DFT results

According to r2SCAN meta-GGA, Cl bound to the N vacancy in Nb₄N₃ (space group I4/mmm) (most favorable of the nonequivalent N sites, Cl surrounded by 6 Nb and 8 N atoms) has a d_min(Cl-Nb) of 2.46 Å, a d_min(Cl-N) of 3.07 Å and an off-center displacement of Cl from the vacancy at the nearest ideal N site of 0.00 Å.